KNiAl2(PO4)3·2H2O [C2/c] was studied in r²SCAN+U, where its effective valence band density of states (300 K) equals 4.2e+20 per cm³, its energy separation to the next valence band of the same spin equals 0.00 eV and its magnitude of the VBM offset between spin channels equals 0.08 eV.

Within r²SCAN+U, NdMn3V4O12 [R-3] is found to have an effective valence band density of states (300 K) of 8.7e+20 per cm³, an energy separation to the next valence band of the same spin of 0.00 eV and a magnitude of the VBM offset between spin channels of 2.45 eV.

Li6CuO4 [P42/nmc] was studied in r²SCAN, where its effective valence band density of states (300 K) equals 1.2e+21 per cm³, its energy separation to the next valence band of the same spin equals 0.00 eV and its magnitude of the VBM offset between spin channels equals 0.36 eV.

Rb3TiBr6 [P21/c] was studied in r²SCAN+U+rVV10, where its effective valence band density of states (300 K) equals 9.3e+20 per cm³, its energy separation to the next valence band of the same spin equals 0.00 eV and its magnitude of the VBM offset between spin channels equals 1.07 eV.

HgNpSnBr6 [P312] was studied in r²SCAN+rVV10, where its effective valence band density of states (300 K) equals 1.5e+19 per cm³, its energy separation to the next valence band of the same spin equals 1.21 eV and its magnitude of the VBM offset between spin channels equals 0.21 eV.

Within r²SCAN+U, Ag2MnF6 [C2/m] is found to have an effective valence band density of states (300 K) of 2.1e+20 per cm³, an energy separation to the next valence band of the same spin of 0.11 eV and a magnitude of the VBM offset between spin channels of 0.11 eV.

Within r²SCAN+U, (VO)3(AsO4)2·2H2O [P-1] is found to have an effective valence band density of states (300 K) of 2.7e+20 per cm³, an energy separation to the next valence band of the same spin of 0.01 eV and a magnitude of the VBM offset between spin channels of 1.69 eV.

Within r²SCAN+U, UNpO4 [R-3m] is found to have an effective valence band density of states (300 K) of 4.7e+20 per cm³, an energy separation to the next valence band of the same spin of 0.12 eV and a magnitude of the VBM offset between spin channels of 2.49 eV.

CsCdPuSe3 [Cmcm] was studied in r²SCAN+rVV10, where its effective valence band density of states (300 K) equals 5.6e+19 per cm³, its energy separation to the next valence band of the same spin equals 0.03 eV and its magnitude of the VBM offset between spin channels equals 1.23 eV.

Cs4AmO4 [C2/m] was studied in r²SCAN, where its effective valence band density of states (300 K) equals 1.6e+20 per cm³, its energy separation to the next valence band of the same spin equals 0.80 eV and its magnitude of the VBM offset between spin channels equals 1.84 eV.

Ca3Cr2Si4O14 [C2/c] was studied in r²SCAN+U, where its effective valence band density of states (300 K) equals 4e+20 per cm³, its energy separation to the next valence band of the same spin equals 0.19 eV and its magnitude of the VBM offset between spin channels equals 0.17 eV.

Within r²SCAN+U, BaInCrF6 [P3m1] is found to have an effective valence band density of states (300 K) of 1.1e+20 per cm³, an energy separation to the next valence band of the same spin of 0.96 eV and a magnitude of the VBM offset between spin channels of 0.10 eV.

Within r²SCAN+rVV10, RbNpCl4 [C2/c] is found to have an effective valence band density of states (300 K) of 2e+20 per cm³, an energy separation to the next valence band of the same spin of 0.14 eV and a magnitude of the VBM offset between spin channels of 2.06 eV.

Within r²SCAN+rVV10, RbZnNpTe3 [Cmcm] is found to have an effective valence band density of states (300 K) of 2.7e+19 per cm³, an energy separation to the next valence band of the same spin of 0.00 eV and a magnitude of the VBM offset between spin channels of 1.05 eV.

CaPu2Se4 [I-42d] was studied in r²SCAN, where its effective valence band density of states (300 K) equals 4e+20 per cm³, its energy separation to the next valence band of the same spin equals 0.00 eV and its magnitude of the VBM offset between spin channels equals 0.64 eV.

C12H10Cu2N4O8 [P21/c] was studied in r²SCAN+rVV10, where its effective valence band density of states (300 K) equals 1.1e+21 per cm³ and its energy separation to the next valence band of the same spin equals 0.00 eV.

Na2PaNpO6 [P21/c] was studied in r²SCAN, where its effective valence band density of states (300 K) equals 2.8e+20 per cm³, its energy separation to the next valence band of the same spin equals 0.00 eV and its magnitude of the VBM offset between spin channels equals 1.66 eV.

ZnCrPuO6 [P-31c] was studied in r²SCAN, where its effective valence band density of states (300 K) equals 3.8e+20 per cm³, its energy separation to the next valence band of the same spin equals 0.00 eV and its magnitude of the VBM offset between spin channels equals 1.12 eV.

Cs2CrCl6 [P63mc] was studied in r²SCAN+U+rVV10, where its effective valence band density of states (300 K) equals 3.8e+20 per cm³, its energy separation to the next valence band of the same spin equals 0.00 eV and its magnitude of the VBM offset between spin channels equals 0.00 eV.

Co2Mn3Ti(PO4)6 [P1] was studied in r²SCAN+U, where its effective valence band density of states (300 K) equals 3.9e+20 per cm³, its energy separation to the next valence band of the same spin equals 0.63 eV and its magnitude of the VBM offset between spin channels equals 0.05 eV.

Within r²SCAN+rVV10, SrPuCl4 [C2/c] is found to have an effective valence band density of states (300 K) of 2.4e+21 per cm³ and an energy separation to the next valence band of the same spin of 0.00 eV.

Within r²SCAN, PuH2CP2O6 [C2/m] is found to have an effective valence band density of states (300 K) of 3.4e+20 per cm³, an energy separation to the next valence band of the same spin of 0.05 eV and a magnitude of the VBM offset between spin channels of 0.50 eV.

Within r²SCAN+U, CaUGe2O7 [C2] is found to have an effective valence band density of states (300 K) of 8e+20 per cm³, an energy separation to the next valence band of the same spin of 0.03 eV and a magnitude of the VBM offset between spin channels of 2.55 eV.

Within r²SCAN+U, MgFe2PaO6 [R3] is found to have an effective valence band density of states (300 K) of 1e+21 per cm³, an energy separation to the next valence band of the same spin of 1.50 eV and a magnitude of the VBM offset between spin channels of 0.96 eV.